First-principles data

With DFT (PBEsol), we obtain for N on Ge's site next to Si on Ge's site in diamond-cubic Ge (Fd-3m) (at the measured lattice, charge +1, C3v symmetry, local vibrational mode: the highest of 4, shared by the defect's N and Si) a harmonic wavenumber for a supercell of 64 lattice sites with single-k-point sampling of 482 cm⁻¹.

Calculations on the band of the O-H stretch of OH bonded to Ru and Si (one mode per cell) at the reacting site after the step O-H* + RuCp2 → O-Ru(C5H5)* + CpH on (101) surface of α-cristobalite SiO2 with 4.9 Q³ silanols/nm² (slab model with a cell area of 1.6 nm²) with rev-vdW-DF2 (remark: such values missed their lab check in r2SCAN+rVV10; the product may have lower forms) yield a harm. freq. of 3664 cm⁻¹.

Calculations on the C-Ga pair (C_i–Ga_Si) in Si (charge -1, Cs symmetry, local vibrational mode: the 2nd highest of 3) with RPBE at r²SCAN's lattice yield a harmonic wavenumber for a supercell of 64 lattice sites with single-k-point sampling of 745 cm⁻¹.

With rev-vdW-DF2, we obtain for the band of the Al-O stretch of OH bonded to two Al (mixed with the motion of the slab's own bonds; one mode per cell) at the reacting site after the step O-H* + SiMe3Cl → O-SiMe3* + HCl on hydroxylated α-Al2O3(0001) (15.3 bridging OH/nm²) (slab model with a cell area of 1.4 nm²) (remark: such values missed their lab check in r2SCAN+rVV10; the product may have lower forms; less sure, as it couples to atoms that were held) a harm. freq. of 649 cm⁻¹.